Calculated properties

scalar-relativistic Hartree-Fock predicts that a neutral Ne atom interacting with a neutral Cs atom in vacuum (lowest unrestricted SCF solution located) (remark: unlike r2SCAN's) has a difference between the numbers of majority- and minority-spin electrons at 0.6 Å of 3.
scalar-relativistic r2SCAN gives a neutral Sc atom interacting with a neutral W atom in vacuum (lowest unrestricted SCF solution located) a difference between the numbers of majority- and minority-spin electrons at 1.3 Å of 1, a difference between the numbers of majority- and minority-spin electrons at 1.4 Å of 1, a difference between the numbers of majority- and minority-spin electrons at 1.5 Å of 1 and a difference between the numbers of majority- and minority-spin electrons at 1.8 Å of 3.
scalar-relativistic CCSD(T) predicts that a neutral N atom interacting with a neutral In atom in vacuum (lowest unrestricted SCF solution located) (remark: unlike r2SCAN's) has a difference between the numbers of majority- and minority-spin electrons at 1.6 Å of 0.00.
scalar-relativistic CCSD(T) predicts that an isolated pair of neutral Ca and Nb atoms (lowest electronic state found, spin-unrestricted) (remark: unlike r2SCAN's) has a difference between the numbers of majority- and minority-spin electrons at 1.8 Å of 1.
scalar-relativistic LDA predicts that a neutral Na atom interacting with a neutral Cd atom in vacuum (lowest unrestricted SCF solution located) (remark: unlike r2SCAN's) has a difference between the numbers of majority- and minority-spin electrons at 1 Å of 1.
scalar-relativistic MP2 gives an isolated pair of neutral Si and Pd atoms (lowest electronic state found, spin-unrestricted) (remark: unlike r2SCAN's) a difference between the numbers of majority- and minority-spin electrons at 0.5 Å of 0.00, a difference between the numbers of majority- and minority-spin electrons at 0.7 Å of 0.00 and a difference between the numbers of majority- and minority-spin electrons at 1.3 Å of 0.00.
scalar-relativistic r2SCAN gives an isolated pair of neutral Mg and Os atoms (lowest electronic state found, spin-unrestricted) a difference between the numbers of majority- and minority-spin electrons at 0.6 Å of 0.00, a difference between the numbers of majority- and minority-spin electrons at 1 Å of 0.00, a difference between the numbers of majority- and minority-spin electrons at 1.1 Å of 0.00, a difference between the numbers of majority- and minority-spin electrons at 1.2 Å of 0.00, a difference between the numbers of majority- and minority-spin electrons at 1.3 Å of 0.00 and a difference between the numbers of majority- and minority-spin electrons at 1.4 Å of 2.
scalar-relativistic CCSD(T) gives an isolated pair of neutral Fe and Y atoms (lowest electronic state found, spin-unrestricted) (remark: less sure, as one determinant describes the pair poorly; unlike r2SCAN's) a difference between the numbers of majority- and minority-spin electrons at 2 Å of 3.
scalar-relativistic r2SCAN gives an isolated pair of neutral He and Cl atoms (lowest electronic state found, spin-unrestricted) a difference between the numbers of majority- and minority-spin electrons at 2 Å of 1, a difference between the numbers of majority- and minority-spin electrons at 2.2 Å of 1, a difference between the numbers of majority- and minority-spin electrons at 2.4 Å of 1 and a difference between the numbers of majority- and minority-spin electrons at 2.6 Å of 1.
scalar-relativistic r2SCAN predicts that a neutral Li atom interacting with a neutral Ba atom in vacuum (lowest unrestricted SCF solution located) (remark: spin-contaminated, so the true ground state's may differ) has a difference between the numbers of majority- and minority-spin electrons at 2.6 Å of 1, a difference between the numbers of majority- and minority-spin electrons at 2.8 Å of 1 and a difference between the numbers of majority- and minority-spin electrons at 3 Å of 1.
scalar-relativistic r2SCAN gives a neutral Sc atom interacting with a neutral Cs atom in vacuum (lowest unrestricted SCF solution located) a difference between the numbers of majority- and minority-spin electrons at 2.4 Å of 2, a difference between the numbers of majority- and minority-spin electrons at 2.6 Å of 2, a difference between the numbers of majority- and minority-spin electrons at 2.8 Å of 2 and a difference between the numbers of majority- and minority-spin electrons at 3 Å of 2.
scalar-relativistic r2SCAN gives a neutral O atom interacting with a neutral Ba atom in vacuum (lowest unrestricted SCF solution located) (remark: spin-contaminated, so the true ground state's may differ) a difference between the numbers of majority- and minority-spin electrons at 0.25 Å of 0.00 and a difference between the numbers of majority- and minority-spin electrons at 0.45 Å of 0.00.
scalar-relativistic r2SCAN predicts that a neutral Se atom interacting with a neutral I atom in vacuum (lowest unrestricted SCF solution located) has a difference between the numbers of majority- and minority-spin electrons at 0.7 Å of 3, a difference between the numbers of majority- and minority-spin electrons at 0.8 Å of 1, a difference between the numbers of majority- and minority-spin electrons at 0.9 Å of 1, a difference between the numbers of majority- and minority-spin electrons at 1 Å of 1, a difference between the numbers of majority- and minority-spin electrons at 1.1 Å of 1 and a difference between the numbers of majority- and minority-spin electrons at 1.2 Å of 1.
scalar-relativistic r2SCAN gives a neutral Cr atom interacting with a neutral As atom in vacuum (lowest unrestricted SCF solution located) a difference between the numbers of majority- and minority-spin electrons at 0.6 Å of 1, a difference between the numbers of majority- and minority-spin electrons at 0.7 Å of 1, a difference between the numbers of majority- and minority-spin electrons at 0.8 Å of 1, a difference between the numbers of majority- and minority-spin electrons at 0.9 Å of 1, a difference between the numbers of majority- and minority-spin electrons at 1 Å of 1 and a difference between the numbers of majority- and minority-spin electrons at 1.2 Å of 5.
scalar-relativistic r2SCAN gives a neutral Nb atom interacting with a neutral Tc atom in vacuum (lowest unrestricted SCF solution located) (remark: spin-contaminated, so the true ground state's may differ) a difference between the numbers of majority- and minority-spin electrons at 1.5 Å of 0.00, a difference between the numbers of majority- and minority-spin electrons at 1.6 Å of 0.00 and a difference between the numbers of majority- and minority-spin electrons at 2 Å of 0.00.
scalar-relativistic r2SCAN gives a neutral Te atom interacting with a neutral Cs atom in vacuum (lowest unrestricted SCF solution located) a difference between the numbers of majority- and minority-spin electrons at 0.35 Å of 1, a difference between the numbers of majority- and minority-spin electrons at 0.4 Å of 1, a difference between the numbers of majority- and minority-spin electrons at 0.45 Å of 1, a difference between the numbers of majority- and minority-spin electrons at 0.5 Å of 1, a difference between the numbers of majority- and minority-spin electrons at 0.7 Å of 1 and a difference between the numbers of majority- and minority-spin electrons at 0.8 Å of 5.
scalar-relativistic r2SCAN gives a neutral Na atom interacting with a neutral Ba atom in vacuum (lowest unrestricted SCF solution located) (remark: spin-contaminated, so the true ground state's may differ) a difference between the numbers of majority- and minority-spin electrons at 2.8 Å of 1 and a difference between the numbers of majority- and minority-spin electrons at 3 Å of 1.
scalar-relativistic LDA predicts that a neutral As atom interacting with a neutral Ta atom in vacuum (lowest unrestricted SCF solution located) (remark: unlike r2SCAN's) has a difference between the numbers of majority- and minority-spin electrons at 1.3 Å of 2, a difference between the numbers of majority- and minority-spin electrons at 1.5 Å of 0.00 and a difference between the numbers of majority- and minority-spin electrons at 2.2 Å of 0.00.
scalar-relativistic r2SCAN predicts that a neutral B atom interacting with a neutral Xe atom in vacuum (lowest unrestricted SCF solution located) has a difference between the numbers of majority- and minority-spin electrons at 0.45 Å of 3, a difference between the numbers of majority- and minority-spin electrons at 0.5 Å of 3, a difference between the numbers of majority- and minority-spin electrons at 0.6 Å of 3, a difference between the numbers of majority- and minority-spin electrons at 0.7 Å of 3, a difference between the numbers of majority- and minority-spin electrons at 0.8 Å of 3 and a difference between the numbers of majority- and minority-spin electrons at 0.9 Å of 3.
scalar-relativistic r2SCAN gives a neutral Ge atom interacting with a neutral Cd atom in vacuum (lowest unrestricted SCF solution located) a difference between the numbers of majority- and minority-spin electrons at 0.3 Å of 2, a difference between the numbers of majority- and minority-spin electrons at 0.4 Å of 0.00, a difference between the numbers of majority- and minority-spin electrons at 0.45 Å of 0.00, a difference between the numbers of majority- and minority-spin electrons at 0.5 Å of 0.00, a difference between the numbers of majority- and minority-spin electrons at 0.6 Å of 0.00 and a difference between the numbers of majority- and minority-spin electrons at 0.7 Å of 0.00.
scalar-relativistic r2SCAN predicts that a neutral Al atom interacting with a neutral Te atom in vacuum (lowest unrestricted SCF solution located) has a difference between the numbers of majority- and minority-spin electrons at 0.6 Å of 1, a difference between the numbers of majority- and minority-spin electrons at 0.7 Å of 1, a difference between the numbers of majority- and minority-spin electrons at 0.8 Å of 1, a difference between the numbers of majority- and minority-spin electrons at 0.9 Å of 1, a difference between the numbers of majority- and minority-spin electrons at 1 Å of 1 and a difference between the numbers of majority- and minority-spin electrons at 1.1 Å of 1.
scalar-relativistic PBE0 gives a neutral Sr atom interacting with a neutral I atom in vacuum (lowest unrestricted SCF solution located) (remark: unlike r2SCAN's) a difference between the numbers of majority- and minority-spin electrons at 1.1 Å of 1.
scalar-relativistic LDA gives a neutral He atom interacting with a neutral Ga atom in vacuum (lowest unrestricted SCF solution located) (remark: unlike r2SCAN's) a difference between the numbers of majority- and minority-spin electrons at 0.5 Å of 1.
scalar-relativistic r2SCAN predicts that a neutral Se atom interacting with a neutral Y atom in vacuum (lowest unrestricted SCF solution located) has a difference between the numbers of majority- and minority-spin electrons at 2.2 Å of 1.
scalar-relativistic LDA predicts that a neutral Br atom interacting with a neutral Cs atom in vacuum (lowest unrestricted SCF solution located) (remark: unlike r2SCAN's) has a difference between the numbers of majority- and minority-spin electrons at 1.4 Å of 0.00.
scalar-relativistic r2SCAN predicts that a neutral Cr atom interacting with a neutral Ta atom in vacuum (lowest unrestricted SCF solution located) (remark: spin-contaminated, so the true ground state's may differ) has a difference between the numbers of majority- and minority-spin electrons at 1.6 Å of 1, a difference between the numbers of majority- and minority-spin electrons at 1.8 Å of 1 and a difference between the numbers of majority- and minority-spin electrons at 2 Å of 1.
scalar-relativistic CCSD(T) predicts that an isolated pair of neutral Be and Pt atoms (lowest electronic state found, spin-unrestricted) (remark: unlike r2SCAN's) has a difference between the numbers of majority- and minority-spin electrons at 0.2 Å of 0.00 and a difference between the numbers of majority- and minority-spin electrons at 0.25 Å of 0.00.
scalar-relativistic r2SCAN gives an isolated pair of neutral Ar and Au atoms (lowest electronic state found, spin-unrestricted) a difference between the numbers of majority- and minority-spin electrons at 2.2 Å of 1, a difference between the numbers of majority- and minority-spin electrons at 2.4 Å of 1, a difference between the numbers of majority- and minority-spin electrons at 2.6 Å of 1, a difference between the numbers of majority- and minority-spin electrons at 2.8 Å of 1 and a difference between the numbers of majority- and minority-spin electrons at 3 Å of 1.
scalar-relativistic LDA predicts that a neutral Y atom interacting with a neutral Nb atom in vacuum (lowest unrestricted SCF solution located) (remark: unlike r2SCAN's) has a difference between the numbers of majority- and minority-spin electrons at 1.8 Å of 2.
scalar-relativistic ωB97M-V gives a neutral Nb atom interacting with a neutral Te atom in vacuum (lowest unrestricted SCF solution located) (remark: unlike r2SCAN's) a difference between the numbers of majority- and minority-spin electrons at 1.4 Å of 1.
scalar-relativistic r2SCAN predicts that a neutral N atom interacting with a neutral Ge atom in vacuum (lowest unrestricted SCF solution located) has a difference between the numbers of majority- and minority-spin electrons at 0.9 Å of 1, a difference between the numbers of majority- and minority-spin electrons at 1 Å of 1, a difference between the numbers of majority- and minority-spin electrons at 1.1 Å of 1, a difference between the numbers of majority- and minority-spin electrons at 1.2 Å of 1, a difference between the numbers of majority- and minority-spin electrons at 1.3 Å of 1 and a difference between the numbers of majority- and minority-spin electrons at 1.4 Å of 1.
scalar-relativistic LDA predicts that an isolated pair of neutral Pd and Os atoms (lowest electronic state found, spin-unrestricted) (remark: unlike r2SCAN's) has a difference between the numbers of majority- and minority-spin electrons at 1.2 Å of 0.00, a difference between the numbers of majority- and minority-spin electrons at 1.4 Å of 0.00 and a difference between the numbers of majority- and minority-spin electrons at 1.6 Å of 2.